Computed values

PBEsol on r2SCAN geometries predicts that Ag at a substitutional site in cubic Ta [Im-3m] (remark: not checked against measurements) has a solution energy of Ag relative to bulk Ag of 0.70 eV.
r2SCAN ΔSCF on r2SCAN+rVV10 geometries predicts that a C atom (bonded to 3 H and Si; one of 3 alike) of gaseous (dimethylamino)trimethylsilane (SiMe3(NMe2)) (free gas-phase molecule) has a C 1s XPS binding energy on the vacuum scale with single-line experimental calibration of 289.70 eV, a C 1s binding energy shift relative to C bonded to 4 H in gas-phase CH4 of -1.14 eV, an initial-state contribution to the C 1s core-level shift relative to C bonded to 4 H in gas-phase CH4 of -0.24 eV and a final-state effect on the C 1s core-electron binding energy shift from C bonded to 4 H in gaseous CH4 of -0.90 eV.